{"formula": "amorphous SiBCN with 8% H (modelled as Si28B24N54C8H10)", "case": "reaction Si-C + H2 → Si-H + H-C of one molecule with one Si-C bond, at one 1.9 Å bond picked as typical, with the attacked Si bonded to 3 N and 1 C, and the leaving C to 2 B and 2 Si at angles of 99°, 107° and 119° to the bond", "xc": "r2SCAN+rVV10", "remark": "the glass is a bond-switching model; this glass's gap and easiest reactions may be those of defects", "ZPE correction to the energy of the unreacted molecule next to the bond (relative to the free gas and bare glass) [eV]": 0.06, "zero-point energy correction to the reaction energy (relative to the free gas and the empty glass) [eV]": 0.27}
{"formula": "adsorbate-free (100) surface of Si0.5Ge0.5 with p(2×2)-ordered tilted dimers", "case": "Si atom (in C3H9Si; bonded to 3 C, and to Ge of the surface) of reacted SiMe3Cl (split into C3H9Si (on Ge) and Cl (on Si)), at a coverage of 0.82/nm²", "xc": "r2SCAN ΔSCF on r2SCAN+rVV10 geometries", "remark": "not checked against measurements; one random arrangement of the alloy; other products may be lower", "core-level shift (CLS) of Si 2p3/2 relative to the Si atom with 3 C and one Cl as nearest neighbors in the free Me3SiCl molecule [eV]": -2.14, "initial-state part of the Si 2p3/2 shift (relative to Si bonded to 3 C and Cl in gaseous SiMe3Cl) [eV]": -0.01, "final-state (screening) part of the Si 2p3/2 shift (relative to Si bonded to 3 C and Cl in gaseous SiMe3Cl) [eV]": -2.13}
{"formula": "tetragonal Al3V", "sg": "I4/mmm", "case": "TiAl3-type (D0_22), 0.2 at.% V-rich", "xc": "PBEsol + transition-state theory with r2SCAN vibrations", "remark": "the same calculation in r2SCAN missed its lab check on diffusion in compounds; a lower path may exist", "in-plane (basal) diffusion activation energy Q at 300 °C for net transport of entire formula units (not tracer diffusion) [eV]": 2.30, "common logarithm of the basal-plane net-transport diffusivity (not the tracer value) of whole formula units in cm²/s at 100 °C": -34.5, "common logarithm of the basal-plane net-transport diffusivity (not the tracer value) of whole formula units in cm²/s at 300 °C": -23.7, "common logarithm of the basal-plane net-transport diffusivity (not the tracer value) of whole formula units in cm²/s at 400 °C": -20.7}
{"formula": "c-BP", "case": "Co on the B site (Co_B), growth conditions chosen to minimise the dopant's formation energy, chemical potentials of -0.38 eV (Co) and -0.31 eV (B) referenced to the elements", "xc": "r2SCAN with HSE06 band edges", "remark": "not checked against measurements", "formation energy at the VBM for charge state +2 [eV]": 2.15, "formation energy at the VBM for charge state +1 [eV]": 2.13, "formation energy at the VBM for charge state 0 [eV]": 2.87, "formation energy at the VBM for charge state -1 [eV]": 4.25, "formation energy at the VBM for charge state -2 [eV]": 6.70, "defect formation enthalpy with the Fermi energy at midgap [eV]": 2.87}
{"formula": "gas-phase reaction CrO2(OiPr)2 → CrO2(OH)(OiPr) + propene", "xc": "ωB97M-V//PBE0-D3(BJ)", "remark": "not checked against measurements", "enthalpy of activation at 298 K (one step) [kJ/mol]": 216.5, "Gibbs activation energy of the one-step reaction at 298 K and 1 bar [kJ/mol]": 213, "Gibbs activation energy of the one-step reaction at 500 K and 1 bar [kJ/mol]": 211, "Gibbs activation energy of the one-step reaction at 700 K and 1 bar [kJ/mol]": 209}
{"formula": "P21/c monoclinic phase of ZrO2 with Ca dopants at 3.12% of cation sites and charge-neutralizing O vacancies at 1.56% of sites", "case": "on a (001) polar-phase template at -1% epitaxial strain, in its own energetically favored orientation, one Zr31CaO63 quasirandom configuration", "xc": "r2SCAN+rVV10", "Bader charge of Ca (average) [e]": 1.57, "Bader charge of Zr (average) [e]": 2.68, "Bader charge of O (average) [e]": -1.34}
{"formula": "overlayer of Br atoms on C49-TiSi2(021) (Si termination, a < c < b)", "case": "in-plane cell area 1.36 nm²", "xc": "RPBE//rev-vdW-DF2", "remark": "not checked against measurements; the surface itself rearranges; may be far too high, as forms that rebuild the surface were set aside", "E_f per adsorbate at 10.3 nm⁻² (average, referenced to Br2(g)) [eV]": -0.96}
{"formula": "cubic Mo", "sg": "Im-3m", "case": "unsupported 0.63-nm-thick nanosheet with (100) faces, made, 4 layers of atoms, upper face decorated with ordered chlorine adatoms at an areal density of 10.1 nm⁻²", "xc": "r2SCAN meta-GGA", "relaxed interlayer distance between layers 1 and 2 from the top [Å]": 1.491, "relaxed interlayer distance between layers 2 and 3 from the top [Å]": 1.661, "relaxed interlayer distance between layers 3 and 4 from the top [Å]": 1.351}